Computed values

HISS gives a vacant In site near the interface of Al$_2$O$_3$ with In-terminated InP(001) (interface 1 (Al$_2$O$_3$ on the upper cation-terminated (001) face of InP), 0.2 Å into InP, bonded to 3 O + 2 P) (remark: one site in one model; one charge is only metastable; the defect moves or rebonds away from this site; includes a wider rearrangement of the stack; the same calculation in HSE06 missed its lab check) a +3/+2 trap level above the InP valence band edge of 1.94 eV and a +1/0 trap level above the InP valence band edge of 3.44 eV.